{"compound": "Zn5MgS3Te3", "space_group": "P3m1, #156", "system": "neutral S vacancy defect (site 1 of 3), supercell size: 36 atoms, reference: pure elements", "method": "PET-OMat-S (machine-learned potential)", "formation energy [eV]": 3.13}
{"compound": "Nb2Ta2Hf", "space_group": "R-3m, #166", "system": "neutral Ta on the Hf site, supercell size: 35 atoms, reference: pure elements", "method": "optB88-vdW", "remark": "doubtful: it includes the strain energy of another functional's geometry", "formation energy [eV]": -0.13}
{"compound": "ZnSr2Ba", "space_group": "P4mm, #99", "system": "neutral Zn vacancy defect, supercell size: 32 atoms, reference: pure elements", "method": "MACE-MPA-0 (machine-learned potential)", "formation energy [eV]": 0.71}
{"compound": "FeZr6Si2", "space_group": "P31m, #157", "system": "neutral Fe on the Si site, supercell size: 27 atoms, reference: pure elements", "method": "PET-OMat-S (machine-learned potential)", "formation energy [eV]": 2.37}
{"compound": "Al2In3Sb5", "space_group": "I-4m2, #119", "system": "neutral In vacancy defect (site 1 of 2), supercell size: 30 atoms, reference: pure elements", "method": "SevenNet-0+D3(BJ) (machine-learned potential)", "formation energy [eV]": 0.96}
{"compound": "SnPd4", "space_group": "Fdd2, #43", "system": "neutral Pd vacancy defect (12-fold site), supercell size: 30 atoms, chemical potential limit: Pd-rich", "method": "PET-MAD-S 1.6 (machine-learned potential)", "formation energy [eV]": 1.00}
{"compound": "Ga3In2P4As", "space_group": "Cm, #8", "system": "neutral P vacancy defect (next to 2 Ga and 2 In), supercell size: 30 atoms, reference: pure elements", "method": "r2SCAN+rVV10+SOC", "remark": "doubtful: it includes the strain energy of another functional's geometry", "formation energy [eV]": 3.31}
{"compound": "SnPb4S4Se", "space_group": "C2/m, #12", "system": "neutral O interstitial defect, supercell size: 30 atoms, reference: pure elements", "method": "hybrid DFT (HSE06)", "remark": "doubtful: it includes the strain energy of another functional's geometry", "formation energy [eV]": -0.30}
{"compound": "V3Mo5N8", "space_group": "P2/m", "system": "neutral Mo vacancy (site 1 of 4), 32-atom cell, from the pure elements", "method": "DFT (r2SCAN)", "formation energy [eV]": 2.75}
{"compound": "Ge5Si2", "space_group": "Cm, #8", "system": "neutral Ge vacancy defect (site 7 of 10), supercell size: 42 atoms, chemical potential limit: Ge-rich", "method": "DFT (r2SCAN)", "remark": "doubtful", "formation energy [eV]": 3.01}
{"compound": "WMoS3Te", "space_group": "Pm", "system": "neutral Te-on-Mo antisite (next to 5 S and 1 Te), 24-atom cell, from the pure elements", "method": "HSE06+D3(BJ)", "remark": "doubtful: it includes the strain energy of another functional's geometry", "formation energy [eV]": 5.86}
{"compound": "BiRh6Mg5", "space_group": "C2/m, #12", "system": "neutral Mg vacancy defect (site 2 of 3), supercell size: 36 atoms, reference: pure elements", "method": "PET-MAD-S 1.6 (machine-learned potential)", "formation energy [eV]": 3.46}